Simulation summary

monoclinic Ti5NbC3 in C2/m / r2SCAN / bulk modulus: 202 GPa